HfSi2 [Cmcm], 0.2 at.% excess Hf
functional: RPBE + dilute-defect thermodynamics
remark: the same calculation in r2SCAN missed its lab check on diffusion in compounds; a lower path may exist
Q<sub>eff</sub> (E<sub>f</sub> + E<sub>m</sub>) for diffusion via Hf vacancies, ∥ a, 300 °C: 7.03 eV
effective activation energy for diffusion along a via the Si antisite-vacancy pair at 300 °C (formation + migration): 8.04 eV
Q<sub>eff</sub> for a-axis diffusion via divacancies at 300 °C, E<sub>f</sub> + E<sub>m</sub>: 4.19 eV
apparent activation energy of a-axis diffusion by the Hf interstitial mechanism at 300 °C, including defect formation and migration: 5.88 eV

Hf<sub>2</sub>Si [I4/mcm, #140], off-stoichiometric, +0.2 at.% Hf
functional: PBEsol + dilute-defect thermodynamics
remark: the same calculation in r2SCAN missed its lab check on diffusion in compounds
effective activation energy of Hf vacancy diffusion along the c axis at 300 °C (formation + migration): 6.88 eV
effective activation energy of Si vacancy diffusion along the c axis at 300 °C (formation + migration): 2.12 eV
apparent c-axis diffusion activation energy at 300 °C, Hf antisite–vacancy complex mechanism, formation plus migration: 2.43 eV
apparent c-axis diffusion activation energy at 300 °C, Si antisite–vacancy complex mechanism, formation plus migration: 11.93 eV
effective diffusion activation energy parallel to c at 300 °C, divacancy mechanism, including formation and migration terms: 5.82 eV
effective diffusion activation energy, interstitial Si, c direction, 300 °C, including formation and migration contributions: 7.04 eV

HfSi [Pnma, #62], off-stoichiometric, +0.2 at.% Hf
functional: RPBE + dilute-defect thermodynamics
remark: the same calculation in r2SCAN missed its lab check on diffusion in compounds
Q<sub>eff</sub> for Hf vacancy-mediated diffusion, ∥ b, 300 °C (E<sub>f</sub> + E<sub>m</sub>): 7.13 eV
Q<sub>eff</sub> for Si vacancy-mediated diffusion, ∥ b, 300 °C (E<sub>f</sub> + E<sub>m</sub>): 0.88 eV
total effective activation energy Q<sub>b</sub> for diffusion parallel to the b axis by the Hf antisite/vacancy defect pair at 300 °C, sum of formation and migration terms: 1.54 eV
Q<sub>eff</sub> for b-axis diffusion via divacancies at 300 °C, E<sub>f</sub> + E<sub>m</sub>: 5.14 eV
E<sub>a</sub>^eff (Si_i, b axis, 300 °C), formation + migration: 7.93 eV